Q: What does optB88-vdW give for tetragonal KLaZr2O6 (P4/mmm, No. 123)?
A: The V/N is 14.3 Å3/atom.

Task: estimate the DFT (PBE) result for trigonal BiSbSe2 (P3m1, No. 156) (remark: doubtful: it includes the strain energy of another functional's geometry).
Answer: E_f -0.27 eV per atom

Task: estimate the PBE0@PBE result for tetragonal HfGeSi2O8 (I-4m2, No. 119) ((001) plane strained biaxially by -1.6%).
Answer: calculated energy gap 3.79 eV

Q: What does DFT-LDA give for a freestanding sheet of Al4N3Cl3?
A: The calculated Eg^dir is 3.264 eV.